| Crystal | Space group | Theory | Result |
|---|---|---|---|
| MnFeCo2 | P4/mmm, no. 123 | DFT-r2SCAN | elastic constant (C11) 381 GPa; elastic constant (C12) 89.2 GPa; elastic constant (C13) 143 GPa; elastic constant (C33) 329 GPa; elastic constant (C44) 154 GPa; elastic constant (C66) 91.7 GPa |
| La4Ir2Cu | C2/m | DFT-r2SCAN | elastic constant (C44) 24.1 GPa; elastic constant (C55) 17.4 GPa; elastic constant (C66) 14.0 GPa; elastic constant (C15) 0.7 GPa; elastic constant (C25) -1.5 GPa; elastic constant (C35) -1.3 GPa |
| Sr3Co2TaO9 | C2, no. 5 | r²SCAN+U | elastic constant (C46) -15.1 GPa |
| GdZrSb | I4/mmm, no. 139 | r²SCAN+rVV10 | elastic constant (C11) 119 GPa; elastic constant (C12) 73.1 GPa; elastic constant (C13) 56.9 GPa; elastic constant (C33) 153 GPa; elastic constant (C44) 39.2 GPa; elastic constant (C66) 77.0 GPa |